Calculated properties

InGaZnO4 (amorphous, quench rate = 3 K/ps), O atom (bonded to 1 In, 1 Ga and 1 Zn; to 2 Ga and 1 Zn without the defect; 2.72 Å from the defect) at an O vacancy holding one H (charge +1; as H on metal; the missing O was bonded to 1 In, 1 Ga and 1 Zn; nearest metals In at 1.7 Å, Ga at 2.1 Å, Zn at 2.2 Å, Zn at 2.8 Å and Ga at 3.0 Å) | HSE06 on r²SCAN geometries (remark: such values missed their lab check; a learned potential made the glass) | quadrupole coupling C_Q of ¹⁷O 5.45 MHz